Computed values

SiO$_{2}$ (amorphous, free surface OH: 1.4 nm⁻²), etch step (*O)3Si(OH) + HF(g) → (*O)2SiF(OH) + *OH (HF breaking the Si-O back bond), initial d(Si-O) = 1.62, 1.64, 1.64, 1.66 Å at the reacting Si, 1.64 Å bond broken, cell area 1.45 nm² | HSE06-D3(BJ)//r2SCAN+rVV10 (remark: r2SCAN+rVV10 missed its lab check on barriers; a lower adsorbed state, with the proton already passed, may exist; one patch of a glass that a learned potential made; one site of one small amorphous model; the surface is metastable, as it has a lower form) | activation energy from the adsorbed state 1.23 eV
F-Si(100) surface (2×1, 1 F on each dimer atom), etch step (*Si)2SnF2 + HF(g) → (*Si)SnF3 + *SiH (HF breaking the Sn-Si back bond; once the site has reacted with 1 F2; Sn in place of the reacting Si atom), 1.18 nm² supercell | HSE06-D3(BJ)//r2SCAN+rVV10 with a ωB97M-V cluster correction (remark: r2SCAN+rVV10 missed its lab check on barriers) | activation energy from the adsorbed state 1.86 eV | ΔE$_{TS}$ vs. isolated reactants 1.47 eV | reverse barrier height 1.55 eV